Zn8SeS6O (space group F-43m); MACE-MPA-0 (machine-learned potential); K0 69 GPa